Ca₂LaSnO (P4/mmm, #123) was studied in r²SCAN, where its O NQCC (absolute value) equals 1.22 MHz and its max. NQR freq. (O) equals 0.367 MHz.
MgNi₂Sn (P6₃/mmc, #194) was studied in r²SCAN, where its bulk elastic modulus equals 123 GPa.
Ba2CaYTe4 (P2/m) was studied in r²SCAN+rVV10, where its heat of formation equals -1.91 eV/atom.
Within r²SCAN+rVV10, Ag₂PuBr₆ (P2₁/c, #14) is found to have a formation energy relative to the convex hull of 19 meV/atom, an E_coh of 3.16 eV/atom, a density of 6.05 g/cc and a DFT+SOC formation energy of -1.065 eV/atom.
Within r²SCAN, Ba6Ag2N (P21/c) is found to have a mean atomic volume of 40.9 Å³/atom.
V₅Mn₄Ir (P4/mmm, #123) was studied in r²SCAN, where its shear modulus equals 83.3 GPa, its Young's modulus (Y) equals 201 GPa, its Poisson ratio equals 0.20, its density equals 8.23 g/cc, its B equals 113 GPa and its universal anisotropy factor A_U equals 0.27.
Sc3Au4In (P4/mmm) was studied in r²SCAN, where its average interband ε₂ between 800 and 2500 nm equals 33.
Gd₃NbO₄S₃ (Pna2₁, #33) was studied in r²SCAN, where its average QTAIM charge of Gd equals 2.08 e, its average QTAIM charge of Nb equals 2.64 e, its average QTAIM charge of O equals -1.27 e and its average QTAIM charge of S equals -1.27 e.
Within r²SCAN, Zr₅ZnSb₃ (P6₃/mcm, #193) is found to have a main component V_zz of the EFG tensor at Zn of -0.72 ×10²¹ V/m², a Zn quadrupolar asymmetry parameter η_Q of 0.00, a Zn NQCC (absolute value) of 2.13 MHz, a max. NQR freq. (Zn) of 0.640 MHz, a main component V_zz of the EFG tensor at Sb of -5.68 ×10²¹ V/m² and a Sb quadrupolar asymmetry parameter η_Q of 0.80.
Nb₇B₄C₄ (Immm, #71) was studied in r²SCAN, where its small-sphere absorption in water over the 400–700 nm range equals 10 μm²/μm³ and its small-sphere absorption in water over the 700–1350 nm range equals 4.4 μm²/μm³.
Within r²SCAN+rVV10, Rb₆VP₄ (P6₃mc, #186) is found to have a calculated bandgap energy of 0.00 eV.
Within r²SCAN+rVV10 shifted to the HSE06 gap, Rb₂BiUTe₄ (P2/m, #10) is found to have a long-wavelength limit of the optical refractive index n_∞ of 2.75, a clamped-ion dielectric permittivity ε(∞) of 7.55, a refractive index at 589 nm of 2.64, a long-wavelength refractive-index anisotropy of 0.367, a Δn at 589 nm of 0.172 and a photon energy at which the direct absorption coefficient reaches 1 μm⁻¹ of 1.50 eV.
CaYPd (I4mm, #107) was studied in r²SCAN, where its CIE L* equals 80, its colour parameter a* equals 2, its b* equals 16 and its CIELAB chroma equals 16.
Within r²SCAN, Mg3Ga12Sn (P4/mmm) is found to have an interband contribution to ε_2 at 0.5 eV of 211, an interband contribution to ε_2 at 0.75 eV of 139, an interband contribution to ε_2 at 1 eV of 102, an interband contribution to ε_2 at 1.25 eV of 76, an interband contribution to ε_2 at 1.5 eV of 43 and an interband contribution to ε_2 at 2 eV of 19.
K₂La₄Cu₄S₉ (C2/m, #12) was studied in r²SCAN, where its effective mass of electrons equals 0.86 m_0.
Nb5Mo4Al (P4/mmm) was studied in r²SCAN, where its second-order elastic constant C11 equals 350 GPa, its second-order elastic constant C12 equals 137 GPa, its second-order elastic constant C13 equals 136 GPa, its second-order elastic constant C33 equals 323 GPa, its second-order elastic constant C44 equals 59.7 GPa and its second-order elastic constant C66 equals 68.1 GPa.